Simulation summary

Q: What does r2SCAN give for the polar Pca2₁ phase of ZrO2 with 6.25 cat.% Sr and compensating vacancies on 3.12% of O sites (clamped to the polar phase's (001) plane at -2% biaxial strain, in its own lowest orientation, one quasi-random Zr30Sr2O62 cell) (remark: not checked against measurements)?
A: The energy difference from the polar Pca2_1 film, E − E_film(Pca2_1) is -22.5 meV per formula unit.

Q: What does r²SCAN+rVV10 give for t-phase (P42/nmc) Hf0.5Zr0.5O2 with an uncompensated O-vacancy concentration of 3.12% of O sites (clamped to the polar phase's (111) plane at 0% biaxial strain, in its own lowest orientation, one quasi-random Hf16Zr16O62 cell) (remark: this method missed its lab check)?
A: The energy difference from the polar Pca2_1 film, E − E_film(Pca2_1) is 44.0 meV per formula unit.